{"formula": "ordered SnS₁.₅Te₀.₅", "sg": "P3m1, no. 156", "case": "neutral V(S) defect (site 4 of 6), 48-atom supercell", "xc": "HSE06+D3(BJ)", "N(E) within ~0.4 eV of EF [states/eV per atom]": 0.155}
{"formula": "ZnHg₃MgTe₅(112̄0) surface", "sg": "R3m, no. 160", "case": "4.5 Å slab", "xc": "r2SCAN+D3(BJ)", "EA [eV]": 3.45}
{"formula": "AlInPAs", "sg": "Pmn2₁, no. 31", "xc": "r²SCAN", "computed electronic band gap [eV]": 1.76}
{"formula": "SnZrSe₄", "sg": "Cmc2₁, no. 36", "case": "atomically thin sheet, layer count 1", "xc": "r2SCAN+D3(BJ)", "cleaving energy [J m-2]": 0.35}